First-principles data

1. amorphous SiO2/HfO2 with an oxide layer of 75% Sc and 25% Nb: r2SCAN (remark: a learned potential made the glass) threshold shift -0.209 V, added thickness 2.43 Å, energy per cation from its crystalline oxide 0.171 eV
2. amorphous SiO2/HfO2 with a mixed-oxide dipole layer (50% Nd, 50% Ra): r2SCAN (remark: a learned potential made the glass) threshold shift -0.868 V, added thickness 3.25 Å, energy per cation from its crystalline oxide -0.786 eV
3. amorphous SiO2/HfO2 with a mixed-oxide dipole layer (75% Dy, 25% Sn): r2SCAN (remark: a learned potential made the glass) threshold shift -0.245 V, added thickness 2.59 Å, energy per cation from its crystalline oxide 0.143 eV
4. amorphous SiO2/HfO2 with a mixed-oxide dipole layer (75% Mg, 25% Ta): r2SCAN (remark: a learned potential made the glass) threshold shift -0.267 V, added thickness 1.93 Å, energy per cation from its crystalline oxide 0.074 eV